DFT results

Crystal & Space group & System & Method & Remark & Average DOS within approximately ±0.2 eV of the Fermi level [states/eV per atom] \\
\hline
NaHg2 & P6/mmm & (10-10) surface, 4.5 Å film & DFT (r2SCAN) & doubtful & 0.284 \\